First-principles data

Formula	Symmetry	System	Method	Remark	Result
bare TiN (100) substrate	-	O atom (bonded to C, and to Ti of the surface) of intact adsorbed HCHO, adsorbed at a surface density of 0.86 × 10¹⁴ per cm²	RPBE ΔSCF on r2SCAN+rVV10 geometries	its lab check passed, but had no case like this	O 1s BE (vs. E_F, one-point calibration to experiment) 530.51 eV
FeSi-type RuSi	-	Liᵢ	HSE06 hybrid DFT	a lower state may be missing; the carriers may be the host's own; a further charge may be stable; this method missed its lab check	maximum stable charge state, q_max 1 e; lower end of the stable charge-state range 0.00 e
wurtzite GaN	-	Fᵢ-Mn_Ga associate, charge -1, spin 2, about Cs symmetry, nucleus: Ga with 4 N at 1.89 to 1.96 Å, 3.23 Å from the atom with the most spin, mean of 2 alike	PBEsol on HSE06 geometries	-	e²qQ/h for ⁶⁹Ga -10.7 MHz; Voronoi spin population of the atom 0.009 electrons
cubic Al	Fm3̄m	randomly distributed substitutional Rh on Al sites, c = 2.9/100 per lattice site, no phonons, direction-averaged	LDA + Kubo-Greenwood on PBEsol geometries	-	residual (zero-temperature) resistivity 9.4 micro-ohm cm; specific residual resistivity of the defects ρ_0/c 3.3 μΩ cm per % of sites
hydroxylated m-HfO₂(1̄11) with 2.3 terminal and 2.3 bridging OH per nm²	-	reaction O-H* + ZnMe2 → O-ZnMe* + CH4 (first ligand exchange), 1.31 nm² supercell	rev-vdW-DF2//r2SCAN+rVV10	not checked against measurements; the reference surface relaxed to a lower form	ΔE from infinitely separated reactants to infinitely separated products -1.23 eV; energy of the adsorbed products relative to the separated reactants, prior to desorption -1.37 eV; desorption energy of the gas-phase product 0.13 eV
amorphous indium gallium zinc oxide with an atomic ratio of In:Ga:Zn = 5:1:6	-	O atom (bonded to 4 In; to 3 In without the defect; 2.74 Å from the defect) at an O vacancy holding two H (charge 0; as two H on metals; the missing O was bonded to 1 In and 2 Zn; nearest metals Zn at 1.9 Å, In at 2.1 Å, Zn at 2.1 Å, Zn at 2.8 Å and Zn at 3.0 Å)	LAK on r2SCAN geometries	such values missed their lab check; a learned potential made the glass; includes a lasting rearrangement of the glass	C_Q(¹⁷O) 2.99 MHz
amorphous indium gallium zinc oxide with an atomic ratio of In:Ga:Zn = 10:1:1	-	In atom (bonded to 5 O; to 6 O without the defect; 2.80 Å from the defect) at an O vacancy holding one H (charge -1; as H on metal; the missing O was bonded to 3 In and 1 Ga; nearest metals In at 1.8 Å, Ga at 1.9 Å, In at 2.4 Å, In at 2.8 Å and In at 3.4 Å)	HSE06 on r2SCAN geometries	such values missed their lab check, which had only other elements; a learned potential made the glass; it may ionize in a larger cell; metals trap two of the electrons, and in HSE06 such forms are almost never as stable as charge +1	C_Q (e²qQ/h) of ¹¹⁵In 324 MHz
an O vacancy holding two H in amorphous Ga-Zn oxide (Ga:Zn = 1:5)	-	mean over sites	r2SCAN meta-GGA	a learned potential made the glass; not checked against measurements	smallest activation energy for an elementary H jump between metal cations, charge state 0 0.77 eV; metal-to-oxygen transfer barrier for one of two metal-bound H (lowest single hop, giving M–H and OH, charge state 0) 1.67 eV; minimum single-hop activation energy for 2 M–H → H₂ (q = 0) 1.94 eV
zinc blende GaP	F4̄3m	Cr_Ga, q = -1, S = 4/2, without phonon–carrier scattering, n_def = 1×10²⁰ cm⁻³	PBEsol (partly with r2SCAN force constants) + T-matrix and Boltzmann transport	the same calculation in r2SCAN missed its lab check on dopants that give free carriers; leaves out scattering by the defect's spin or reorientation; rough, as its electronic state depends on the k-points; sensitive to a small gap between the defect's levels	mean rate of pure mass-difference scattering of phonons by defects at 0.5 THz 0.00071 ns⁻¹; mean rate of pure mass-difference scattering of phonons by defects at 1 THz 0.013 ns⁻¹; mean rate of pure mass-difference scattering of phonons by defects at 1.5 THz 0.082 ns⁻¹; mean rate of pure mass-difference scattering of phonons by defects at 2 THz 0.40 ns⁻¹; mean rate of pure mass-difference scattering of phonons by defects at 3 THz 6.6 ns⁻¹
gaseous InH2(OH)	-	name: dihydrido(hydroxo)indium	binary-encounter-Bethe (BEB) theory on Hartree-Fock orbitals with an ωB97M-V threshold	this method missed its lab check	peak electron-impact total ionization cross section (TICS) 6.53 Å²
Al₀.₇₅Sc₀.₂₅N in the zinc blende structure with beryllium occupying 2.08% of the cation sites and oxygen 2.08% of the anion sites	-	σ = 0, single SQS configuration, Al₃₅Sc₁₂BeN₄₇O	HSE06 on r2SCAN+rVV10 geometries	not checked against measurements	valence-band-edge shift from the wurtzite phase, referenced to the anions -0.12 eV; E_CBM − E_CBM(wurtzite), aligned at the anions -0.84 eV
amorphous Ga-Zn mixed oxide with a molar Ga-to-Zn ratio of 5:1	-	O atom (of a hydroxyl; neighbours Ga at 1.92 Å (which has 5 O), Ga at 1.95 Å (4 O); H at 0.989 Å; 0.99 Å from the defect) at interstitial H (charge +1; as a hydroxyl; nearest metals Ga at 2.4 Å, Ga at 2.4 Å, Ga at 2.4 Å, Ga at 2.5 Å and Ga at 2.9 Å)	LAK ΔSCF on r2SCAN geometries	a learned potential made the glass; without the cell's charged background, about 0.2 eV higher per unit of positive charge	core-electron binding energy shift ΔCEBE of O 1s from the O mean in the defect-free film 1.77 eV